Simulation summary

According to PBEsol ΔSCF on r2SCAN+rVV10 geometries, an N atom (bonded to 2 H and N; accepting an H bond from N, donating an H bond to O) of intact adsorbed N2H4 on aminated monoclinic HfO2(001), with 3.8 bridging NH2 and 3.8 bridging OH per nm² (coverage 0.95 per nm²) (remark: not checked against measurements; the surface is metastable, as it has a lower form) has a core-level N 1s binding-energy shift (relative to N bonded to 2 H and N in gaseous N2H4) of -1.04 eV.
According to PBEsol on HSE06 geometries, an aluminum dopant on a tin site next to an aluminum dopant on a tin site in tetragonal rutile tin(IV) oxide (charge -1, spin 1/2, about Cs symmetry, nucleus: Sn with 6 O at 2.04 to 2.21 Å, 2.21 Å from the atom with the most spin) has a net spin on the atom (in its Voronoi cell) of -0.006 electrons.